Computed values

1. methyl-terminated OSG (SiCOH) with Me/Si ≈ 0.67 (Si27C18O45H54 cell), reaction Si-O + HCl → Si-Cl + H-O of one molecule with one Si-O bond, r(Si–O) = 1.64 Å, θ(Si–O–Si) = 140°, one bond selected for low E_product, attacked Si CN = 3 (O) + 1 (C), leaving O CN = 2 (Si): r²SCAN+rVV10 (remark: this method missed its lab check on reaction energies; the glass is a bond-switching model) change in Gibbs free energy on reaction at 1 bar per gaseous species and 25 °C 0.31 eV, change in Gibbs free energy on reaction at 1 bar per gaseous species and 400 °C 0.85 eV, change in Gibbs free energy on reaction at 1 bar per gaseous species and 900 °C 1.55 eV
2. borophosphosilicate glass with a 3:2:14 molar ratio of boron to phosphorus to silicon (model composition Si28B6P4O75), reaction P=O + HF → P(F)-OH of one molecule with one P=O bond, representative site with d(P=O) = 1.45 Å, nearest-neighbour O at 1.45, 1.54, 1.57 and 1.60 Å from the attacked P, =O atom bound to 1 P: r²SCAN+rVV10 (remark: this method missed its lab check on reaction energies; the glass is a bond-switching model) change in Gibbs free energy on reaction at 1 bar per gaseous species and 25 °C 0.33 eV, change in Gibbs free energy on reaction at 1 bar per gaseous species and 400 °C 0.92 eV, change in Gibbs free energy on reaction at 1 bar per gaseous species and 900 °C 1.68 eV
3. amorphous SiBCN with 8 at.% H (Si28B24N54C8H10 model), reaction Si-C + H2O → Si-OH + H-C of one molecule with one Si-C bond, at one 1.97 Å bond picked for a low product, with the attacked Si bonded to 3 N and 1 C, and the leaving C to 4 Si at angles of 94°, 115° and 116° to the bond: r²SCAN+rVV10 (remark: this method missed its lab check on reaction energies; the glass is a bond-switching model; other bonds change too; this glass's gap and easiest reactions may be those of defects; the molecule splits at another bond first) change in Gibbs free energy on reaction at 1 bar per gaseous species and 25 °C -0.98 eV, change in Gibbs free energy on reaction at 1 bar per gaseous species and 400 °C -0.32 eV, change in Gibbs free energy on reaction at 1 bar per gaseous species and 900 °C 0.53 eV
4. amorphous Si36N22C28H54 (SiCN:H, [H] = 39 at.%), reaction Si-H + H2 → Si-H + H2 of one molecule with one Si-H bond, for a single site chosen for its low-energy transition state, bond length 1.48 Å, the Si under attack bound to 1 H and 3 C and the departing H to 1 Si: r²SCAN+rVV10 (remark: this method missed its lab check on reaction energies; the glass is a bond-switching model; an exchange, so it measures only a rearrangement of the glass) reaction Gibbs energy including by-product desorption to the gas phase at 25 °C and 1 bar of each gas 0.00 eV, reaction Gibbs energy including by-product desorption to the gas phase at 400 °C and 1 bar of each gas 0.00 eV, reaction Gibbs energy including by-product desorption to the gas phase at 900 °C and 1 bar of each gas 0.00 eV
5. amorphous CaMgSi2O6 network, reaction Mg-O + H2O → Mg-OH + H-O of one molecule with one Mg-O bond, at one 1.97 Å bond picked as typical, with the attacked Mg bonded to 6 O, and the leaving O to 1 Si, 1 Mg and 1 Ca at angles of 101° and 129° to the bond: r²SCAN+rVV10 (remark: this method missed its lab check on reaction energies; a learned potential made the glass; other bonds change too; the search is unsure in glasses with a metal; the attacked bond doesn't fully break) change in Gibbs free energy on reaction at 1 bar per gaseous species and 25 °C 0.74 eV, change in Gibbs free energy on reaction at 1 bar per gaseous species and 400 °C 1.38 eV, change in Gibbs free energy on reaction at 1 bar per gaseous species and 900 °C 2.20 eV
6. hydrogenated amorphous silicon carbonitride (SiCN:H) with 21% H (modelled as Si46N32C26H28), reaction Si-C + HF → Si-F + H-C of one molecule with one Si-C bond, at one 1.91 Å bond picked for a low product, with the attacked Si bonded to 2 N and 2 C, and the leaving C to 1 H and 3 Si at angles of 84°, 114° and 122° to the bond: r²SCAN+rVV10 (remark: this method missed its lab check on reaction energies; the glass is a bond-switching model; this glass's gap and easiest reactions may be those of defects) change in Gibbs free energy on reaction at 1 bar per gaseous species and 25 °C -1.81 eV, change in Gibbs free energy on reaction at 1 bar per gaseous species and 400 °C -1.20 eV, change in Gibbs free energy on reaction at 1 bar per gaseous species and 900 °C -0.41 eV
7. hydrogenated amorphous SiC with 42 atomic percent hydrogen (simulated as Si40C44H60), reaction Si-Si + H2 → Si-H + H-Si of one molecule with one Si-Si bond, one typical site, d(Si–Si) = 2.28 Å, attacked Si bound to 2 C + 2 Si, leaving Si to 3 C + 1 Si, ∠(attacked–leaving–neighbor) = 103°, 112°, 117°: r²SCAN+rVV10 (remark: this method missed its lab check on reaction energies; the glass is a bond-switching model) change in Gibbs free energy on reaction at 1 bar per gaseous species and 25 °C 1.44 eV, change in Gibbs free energy on reaction at 1 bar per gaseous species and 400 °C 1.94 eV, change in Gibbs free energy on reaction at 1 bar per gaseous species and 900 °C 2.63 eV
8. organosilicate glass (SiCOH) with one methyl group to three Si (modelled as Si30C10O55H30), reaction Si-O + HCl → Si-Cl + H-O of one molecule with one Si-O bond, at one 1.62 Å bond picked as typical, with the attacked Si bonded to 4 O, and the leaving O to 2 Si at an angle of 132° to the bond: r²SCAN+rVV10 (remark: this method missed its lab check on reaction energies; the glass is a bond-switching model) change in Gibbs free energy on reaction at 1 bar per gaseous species and 25 °C 1.10 eV, change in Gibbs free energy on reaction at 1 bar per gaseous species and 400 °C 1.64 eV, change in Gibbs free energy on reaction at 1 bar per gaseous species and 900 °C 2.32 eV